First-principles data

1. CCHCHCHC(C)CC* fragmentation step giving CCHCHCHCC* + C2* on an Mo(321) slab: optB88-vdW//rev-vdW-DF2 (remark: the same calculation in rev-vdW-DF2 missed its lab check) activation barrier from the adsorbed reactant 0.35 eV
2. elementary step CN* -> C* + N* on the Ru(10-15) surface: rev-vdW-DF2 (remark: this method missed its lab check) activation barrier from the adsorbed reactant 1.41 eV
3. loss of the CF3C(O)CC(CF3)O ligand from Ir(CF3C(O)CC(CF3)O)* to the Ir(211) surface, leaving Ir*: RPBE//rev-vdW-DF2 (remark: the barrier may be too low, as DFT didn't follow the whole path) activation barrier from the adsorbed reactant 1.11 eV
4. NiSi(010) surface step CHCHCHCHC(ad) → CCHCHCHC(ad) + H(ad) (Ni/Si-terminated, cell edges b < a < c): optB88-vdW//rev-vdW-DF2 (remark: the same calculation in rev-vdW-DF2 missed its lab check; the surface itself rearranges) activation barrier from the adsorbed reactant 1.38 eV
5. bond-breaking step CH3CH(CH3)OH* → CH3CH(CH2)OH* + hydrogen adatom on rhodium (111) with a preadsorbed CO density of 9.9 nm⁻², A = 1.01 nm²: rev-vdW-DF2 (remark: this method missed its lab check on clean surfaces' barriers) activation barrier from the adsorbed reactant 0.78 eV, energy of the transition state less that on the clean surface, both relative to the gas 0.20 eV
6. CH3CHCH(ads) → CH2CHCH(ads) + H(ads) on hexagonal MoSi2(10-11) (Si termination): RPBE//rev-vdW-DF2 activation barrier from the adsorbed reactant 1.25 eV
7. CH3C(CH3)N* + CH3* formation from (CH3)3CN* on the (10-11) plane of ε-TaN with a terminating N layer: optB88-vdW//rev-vdW-DF2 (remark: the same calculation in rev-vdW-DF2 missed its lab check) activation barrier from the adsorbed reactant 1.10 eV
8. reaction Ti(CH3)2Cp2* → Ti(CH3)Cp2* + CH3* on Si-terminated C54-TiSi2(111): RPBE//rev-vdW-DF2 (remark: the barrier may be too low, as DFT didn't follow the whole path; the reactant is unbound in this method, so this means little) activation barrier from the adsorbed reactant 0.13 eV